{"compound": "Ge-III", "system": "(100) surface plane, terminated by Ge over Ge, Ge and Ge, from the bulk band edges", "measured": "Ge (diamond structure, Fd-3m): electron affinity = 4 eV (298 K)", "method": "r2SCAN", "electron affinity χ [eV]": 4.2}